compound & symmetry & system & theory & remark & WF [eV] \\
\hline
ScAuZnIn & F-43m & (110) surface, 11.7 Å film & WC & - & 4.28 \\
(311) Pt$_{3}$Ir surface & Pm$\bar{3}$m & 11.7 Å film & r2SCAN+D3(BJ) & - & 5.52 \\
TiV4Pt5 & P4/mmm & (110) surface, 7.6 Å film & optB88-vdW & - & 4.80 \\
(010) Pd$_{5}$PtGeSi$_{2}$ surface & Amm2 & 16.7 Å film & LDA & - & 4.86 \\
(010) CoLaC surface & P2$_{1}$/c & 9.4 Å film & BLYP & - & 2.28 \\
Zr4NbC4 & I4/m & (001) surface, 4.7 Å film & HSE06 & - & 3.30 \\
(100) V$_{5}$Ge surface & Cmmm & 4.1 Å film & HSE06 & - & 4.56 \\
(010) Pt$_{5}$Mo surface & Cmmm & 5.9 Å film & GGA-PBEsol & - & 5.34 \\
Ag2SbF8 & C2/m & (100) surface, 10.0 Å film & PBEsol+D3(BJ) & - & 6.93 \\
ZrMgSb & - & slab cut parallel to the (100) plane, about 11 Å thick (on the ordered crystal's own axes), with Zn for the outermost Mg & GGA-PBEsol & - & 3.97 \\
(101) CuYbSb$_{2}$ surface & P4/nmm & 11.7 Å film & r2SCAN+D4 & - & 4.35 \\
(10$\bar{1}$0) RuSc$_{6}$Ge$_{2}$ surface & P$\bar{6}$2m & 18.7 Å film & r²SCAN & - & 2.98 \\
VPt & P4/mmm & (110) surface, 9.4 Å film & BEEF-vdW & - & 4.86 \\
ReWSe$_{4}$ & Pmmn & 2D slab, 2 layers & r2SCAN+D3(BJ) & - & 4.21 \\
GeSSe & - & As substituting for Se in a sheet, 8.33% As & r2SCAN+D3(BJ) & doubtful & 4.41 \\
(010) lanthanum diarsenide surface & P2$_{1}$/c & 10.2 Å film & rev-vdW-DF2 & doubtful & 3.48 \\
(001) PtHfGe surface & Pnma & 7.6 Å film & WC & - & 3.45 \\
La4Pd2Sn5 & C2/m & (110) surface, 4.3 Å film & SOGGA & - & 3.53 \\
(110) Al$_{8}$Cu$_{2}$Co$_{3}$ surface & Cmmm & 19.6 Å film & GGA-PBEsol & - & 4.26 \\
Hf2Rh6C & Fm-3m & (111) surface, 4.6 Å film & HSE06 & - & 4.86 \\
(10$\bar{1}$0) Pt$_{5}$Co surface & P$\bar{6}$2m & 12.3 Å film & WC & - & 5.24 \\
(110) In$_{2}$NiPd surface & Fm$\bar{3}$m & 9.0 Å film & HSE06 & - & 4.50 \\
(10$\bar{1}$0) CoFe$_{2}$ surface & P$\bar{3}$m1 & 10.3 Å film & r2SCAN+rVV10 & - & 4.42 \\
(100) InCuAg$_{2}$S$_{4}$ surface & I$\bar{4}$ & 8.4 Å film & GGA-PBEsol & - & 5.25 \\